Simulation summary

| Formula | Case | Method | Remark | Result |
|---|---|---|---|---|
| α-quartz SiO2(0001) surface with a geminal silanol density of 9.7 nm⁻² | ordered monolayer of the aminosilane C6H17NSi (O-H* + R-SiMe2(NMe2) → O-SiMe2R* + HNMe2, R = ethyl), 2-molecule cell, 2.44 molecules/nm² | optB88-vdW on rev-vdW-DF2 geometries | not checked against measurements | SAM formation energy per molecule vs the unfunctionalized surface and gas-phase precursor (negative if exothermic) -0.94 eV |
| adsorbate-free Cu2O(111) | ordered monolayer of the carboxylic acid C13H26O2 (R-COOH → RCOO* + H*, R = dodecyl, H* on a surface anion), 3-molecule cell, 4.84 molecules/nm² | r2SCAN+rVV10 on rev-vdW-DF2 geometries | not checked against measurements; a non-stoichiometric surface may be more stable; not every molecule is bonded to the surface; protons moved, so the layer isn't quite the equation's product; includes a rearrangement of the surface | SAM formation energy per molecule vs the unfunctionalized surface and gas-phase precursor (negative if exothermic) -2.35 eV |
| pristine W(110) | ordered monolayer of the carboxylic acid C13H26O2 (R-COOH → RCOO* + ½ H2, R = dodecyl), 1-molecule cell, 4.72 molecules/nm² | r2SCAN+rVV10 on rev-vdW-DF2 geometries | not checked against measurements | SAM formation energy per molecule vs the unfunctionalized surface and gas-phase precursor (negative if exothermic) -3.23 eV; work function Φ of the uncoated substrate 5.02 eV |
| bare Cu(111) | ordered monolayer of the thiol C11H24OS (R-SH → RS* + ½ H2, R = 11-hydroxyundecyl), 3.64 molecules per nm², 1 per cell | optB88-vdW on rev-vdW-DF2 geometries | not checked against measurements; without the metal adatoms that real thiolates bind | SAM formation energy per molecule vs the unfunctionalized surface and gas-phase precursor (negative if exothermic) -2.46 eV |
| bare rutile TiO2(110) | ordered monolayer of the phosphonic acid C8H19O3P (R-PO(OH)2 → RPO3H* + H*, R = octyl, H* on a surface anion), 2-molecule cell, 5.23 molecules/nm² | BEEF-vdW on rev-vdW-DF2 geometries | not checked against measurements; sensitive to the slab's thickness; not every molecule is bonded to the surface; protons moved, so the layer isn't quite the equation's product | SAM formation energy per molecule vs the unfunctionalized surface and gas-phase precursor (negative if exothermic) -1.70 eV |
| adsorbate-free TiN(100) | ordered monolayer of the phosphonic acid C12H11O3P (R-PO(OH)2 → RPO3H* + ½ H2, R = biphenyl-4-yl), 1-molecule cell, 3.74 molecules/nm² | r2SCAN+rVV10 on rev-vdW-DF2 geometries | not checked against measurements | SAM formation energy per molecule vs the unfunctionalized surface and gas-phase precursor (negative if exothermic) -4.09 eV; work function Φ of the uncoated substrate 2.79 eV |
| pristine Mo(110) | ordered monolayer of the thiol C18H38S (R-SH → RS* + ½ H2, R = octadecyl), 1-molecule cell, 4.77 molecules/nm² | optB88-vdW on rev-vdW-DF2 geometries | not checked against measurements | SAM formation energy per molecule vs the unfunctionalized surface and gas-phase precursor (negative if exothermic) -4.47 eV |
| bare monoclinic WO3(001) | ordered monolayer of the amine C4H11N (R-NH2 → RNH2*, R = butyl), 1.84 molecules per nm², 1 per cell | rev-vdW-DF2 | not checked against measurements | SAM formation energy per molecule vs the unfunctionalized surface and gas-phase precursor (negative if exothermic) -1.79 eV; monolayer formation energy per unit area from the uncoated surface and the gas (negative if favourable) -3.3 eV/nm² |
| clean monoclinic HfO2(001) | ordered monolayer of the carboxylic acid C9H18O2 (R-COOH → RCOO* + H*, R = octyl, H* on a surface anion), 1-molecule cell, 3.79 molecules/nm² | BEEF-vdW on rev-vdW-DF2 geometries | not checked against measurements; includes a rearrangement of the surface | SAM formation energy per molecule vs the unfunctionalized surface and gas-phase precursor (negative if exothermic) -2.22 eV |
| (100)-oriented silicon (2x1 reconstruction, each dimer atom passivated by one hydrogen atom) | ordered monolayer of the alkene C13H24 (Si-H* + R-CH=CH2 → Si-CH2CH2R*, R = undec-10-enyl), 2-molecule cell, 3.38 molecules/nm² | optB88-vdW on rev-vdW-DF2 geometries | not checked against measurements | SAM formation energy per molecule vs the unfunctionalized surface and gas-phase precursor (negative if exothermic) -2.64 eV |
| bare monoclinic ZrO2(-111) | ordered monolayer of the alcohol C12H26O (R-OH → RO* + H*, R = dodecyl, H* on a surface anion), 4.51 molecules per nm², 2 per cell | BEEF-vdW on rev-vdW-DF2 geometries | not checked against measurements; protons moved, so the layer isn't quite the equation's product | SAM formation energy per molecule vs the unfunctionalized surface and gas-phase precursor (negative if exothermic) -1.51 eV |
| pristine Pt(111) | ordered monolayer of the thiol C6H6S (R-SH → RS* + ½ H2, R = phenyl), 1-molecule cell, 3.75 molecules/nm² | rev-vdW-DF2 | not checked against measurements | SAM formation energy per molecule vs the unfunctionalized surface and gas-phase precursor (negative if exothermic) -1.79 eV; monolayer formation energy per unit area from the uncoated surface and the gas (negative if favourable) -6.7 eV/nm²; work function Φ of the uncoated substrate 5.98 eV |